PBE0-D3(BJ)//ωB97X-D3(BJ) gives the gas-phase electron-impact dissociative ionization e + WCl5(SH) → WCl5⁺ + SH + 2e (remark: not checked against measurements) a thermodynamic energy threshold E_thr at 0 K of 9.99 eV.